{"compound": "BaPd5", "space_group": "P6/mmm, #191", "system": "H interstitial", "method": "DFT-PBEsol", "binding energy of a single interstitial H atom [eV]": 0.44, "relaxation volume of one H interstitial [Å3]": 3.9, "Δμ_tot of the cell upon incorporation of a single H atom [μB]": 0.00}
{"compound": "xenotime yttrium orthophosphate", "space_group": "I41/amd, #141", "method": "r2SCAN, with faces that PET-OMat relaxed and DFT didn't", "energy of formation for a particle size of 5 nm, from surface slabs optimised solely by an ML potential [eV atom⁻¹]": -3.219}
{"compound": "three-coordinated O vacancy next to the Sn dopant in the polar phase of HfO2 (Δμ(O) = −2 eV)", "method": "DFT-HSE06", "first-electron trap depth [eV]": 3.28, "optical trap depth E_opt for the first electron [eV]": 4.78, "binding energy [eV]": 0.171}
{"compound": "CaFe2O4-type BaEr2O4", "method": "DFT-r2SCAN", "E_form [eV atom⁻¹]": -3.7}